DFT results

BaLu3 (P4/mmm)
functional: BEEF-vdW
remark: without LO-TO splitting
highest zone-center phonon frequency: 108 cm-1

ordered Ba₂Sn₀.₅Si₀.₅O₄ (Pm, No. 6)
functional: r2SCAN+D3(BJ)-ATM
remark: doubtful
hole mass (harmonic mean over directions): 4.750 m_e

aluminum (R3̄m, No. 166)
functional: LDA
density of states within about 0.4 eV of the Fermi level: 0.376 states/eV per atom
highest zone-centre vibration of the computed cell: 278.1 cm⁻¹

C2 Cs1 O2 (C2/m, No. 12)
functional: GGA-PBEsol
formation energy: -1.10 eV/atom